Computed values

a Ga vacancy near the interface of Si3N4 on the polar faces of Al0.25Ga0.75N (0.7 Å from interface 1 toward the Al0.25Ga0.75N bulk, metal-polar (0001) Al0.25Ga0.75N/Si3N4 boundary, bonds to 4 N) was studied in HSE (remark: one site in one model; a metastable level; includes a wider rearrangement of the stack; this method missed its lab check), where its vertical level above valence band of Al0.25Ga0.75N (charge +2 to +1) equals 1.53 eV, its relaxation energy after the vertical transition (charge +2 to +1) equals 0.80 eV, its vertical level above valence band of Al0.25Ga0.75N (charge +1 to +2) equals 0.25 eV, its relaxation energy after the vertical transition (charge +1 to +2) equals 0.48 eV and its mass-weighted displacement ΔQ between the charge states (+2/+1) equals 1.9 amu^½ Å. substitutional Ga on the Al site near the interface of Al2O3 on Al0.25Ga0.75N(0001) (depth 1.7 Å in a-Al2O3 from interface 1 with the Ga face (0001) of Al0.25Ga0.75N, site with 5 O neighbours) was studied in HSE (remark: one site in one model; one charge is only metastable; this method missed its lab check), where its vertical level above valence band of Al0.25Ga0.75N (charge -1 to 0) equals 2.91 eV, its relaxation energy after the vertical transition (charge -1 to 0) equals 1.80 eV and its mass-weighted displacement ΔQ between the charge states (0/-1) equals 3.1 amu^½ Å. Within HSE, the O interstitial at SiO2/polar Al0.25Ga0.75N interfaces (5.1 Å into the Al0.25Ga0.75N from interface 2, the N face, (000-1), of Al0.25Ga0.75N against SiO2, bonded to 2 Al + 2 Ga at charge +2, bonded to 3 Al at charge -2) (remark: one site in one model; a metastable level; not converged with the cell's size; this method missed its lab check; includes rebonding) is found to have a vertical level above valence band of Al0.25Ga0.75N (charge -1 to -2) of 4.21 eV, a relaxation energy after the vertical transition (charge -1 to -2) of 2.10 eV, a vertical level above valence band of Al0.25Ga0.75N (charge -2 to -1) of 0.89 eV, a relaxation energy after the vertical transition (charge -2 to -1) of 1.23 eV and a mass-weighted displacement ΔQ between the charge states (-1/-2) of 7.8 amu^½ Å.